Computed values

formula	symmetry	case	theory	remark	total magnetization of the cell [Bohr magnetons]	highest spin moment of any atom [Bohr magnetons]
SnSi₅C₆	P3m1, No. 156	P dopant on a Si site (site 5 of 5), 1 in 15	RPBE	doubtful	0.241	0.034
rock-salt BaO	Fm-3m	neutral O vacancy, 32-atom cell	PBE+D4	doubtful: the moment doesn't fit the electron count, so bands are partly filled on this k-mesh	1.723	0.032